DFT results

crystal & symmetry & case & method & ionization potential (IP) [eV] \\
\hline
Rb2BrCl5 & P21/m & (010) surface & r2SCAN meta-GGA & 6.70 \\
Fe2RuTe3Se3 (3 1 0) surface & #31 & treated as non-magnetic & r2SCAN+rVV10 & 4.77 \\